Computed values

With HSE06, we obtain for CdMgSeTe (space group P4/mmm, No. 123) (3 + 3 superlattice) a theoretical bandgap energy of 0.00 eV.

With HSE06, we obtain for a sheet of MnSeTe (two layers, parallel, Se over Mn) a theoretical bandgap energy of 0.00 eV.

Calculations on InNaSe2 (space group R-3m, No. 166) with PBEsol yield a theoretical bandgap energy of 1.01 eV.

With HSE06, we obtain for HfN4Ti2Zr (space group P2/m, No. 10) a theoretical bandgap energy of 0.00 eV.

Calculations on HgGeSe (space group Pmmn) with WC yield a theoretical bandgap energy of 0.00 eV.

With HSE06, we obtain for Co4Nb3Ta (space group I4mm, No. 107) a theoretical bandgap energy of 0.00 eV.

With vdW-DF3-opt1, we obtain for O4SiSn (space group Cmmm, No. 65) a theoretical bandgap energy of 2.30 eV.

Calculations on CGa2NY6 (space group P4/mmm, No. 123) (2 + 2 superlattice) with r2SCAN yield a theoretical bandgap energy of 0.00 eV.

Calculations on CaNa2Sb2Sr (space group P-4m2, No. 115) (1 + 1 superlattice) with HSE06 yield a theoretical bandgap energy of 2.23 eV.

Calculations on Ba3SSe2 (space group P-3m1, No. 164) with TASK yield a theoretical bandgap energy of 3.45 eV.

Calculations on AlCu2GaS4 (space group I-4, No. 82) (1 + 1 superlattice) with r2SCANh yield a theoretical bandgap energy of 2.44 eV.

With AM05, we obtain for D03 TaW3 a theoretical bandgap energy of 0.00 eV.

With r2SCAN, we obtain for LaN2Y (space group P4/nmm, No. 129) (4 + 4 superlattice) a theoretical bandgap energy of 0.15 eV.

With HSE06, we obtain for Cu6InTi (space group P2_1/m, No. 11) (2 + 2 superlattice) a theoretical bandgap energy of 0.00 eV.

With r2SCAN, we obtain for SrLiCuO2 (space group Imma) (1 + 1 superlattice) (remark: doubtful: two programs disagree under PBEsol) a theoretical bandgap energy of 2.25 eV.

Calculations on C2Sr (space group C2/m, No. 12) with rMS-RPBEl yield a theoretical bandgap energy of 2.99 eV.